[r2SCAN+rVV10] tetragonal MnCrAsF (space group P4/nmm, No. 129): ΔH_f = -1.20 eV/atom
[r2SCAN] tetragonal AlCo2Mn5 (space group P4/mmm, No. 123): ΔH_f = -0.24 eV/atom
[r2SCAN+rVV10] orthorhombic SnZrMgO4 (space group Pnma, No. 62): ΔH_f = -2.73 eV/atom
[r2SCAN+U] monoclinic RuInNiLaO6 (space group P2_1, No. 4): ΔH_f = -2.03 eV/atom
[r2SCAN+rVV10] monoclinic Au3RuP3 (space group P2_1/c, No. 14): ΔH_f = -0.27 eV/atom
[r2SCAN] tetragonal W2LaN3 (space group I4/mmm, No. 139): ΔH_f = -0.81 eV/atom
[r2SCAN] trigonal Ti2In3N5 (space group P-3, No. 147): ΔH_f = -0.76 eV/atom
[r2SCAN+rVV10] tetragonal HgCuPCl (space group I4/mmm, No. 139): ΔH_f = -0.13 eV/atom
[r2SCAN] tetragonal NbGd2O5 (space group P4mm, No. 99): ΔH_f = -3.27 eV/atom
[r2SCAN+rVV10] La2PdAg2Bi4 (space group P4/nmm): ΔH_f = -0.58 eV/atom
[r2SCAN+U+rVV10] orthorhombic In3ScFe3MnO12 (space group Pmma, No. 51): ΔH_f = -2.09 eV/atom
[r2SCAN+U] ilmenite-type VCuO3 (space group R-3, No. 148): ΔH_f = -1.80 eV/atom
[r2SCAN+U+rVV10] triclinic SnMnZn2O6 (space group P1, No. 1): ΔH_f = -1.81 eV/atom
[r2SCAN+rVV10] tetragonal BiVTa2 (space group P4/mmm, No. 123), no spin: ΔH_f = 0.00 eV/atom
[r2SCAN] tetragonal Pd3Si (space group P4_2/n, No. 86): ΔH_f = -0.57 eV/atom; vs expt.: Pd3Si (Pnma): formation enthalpy -253 kJ/mol, or -0.655 eV/atom (298 K)
[r2SCAN+rVV10] rhombohedral SnCrSrAs2 (space group R-3m, No. 166): ΔH_f = -0.66 eV/atom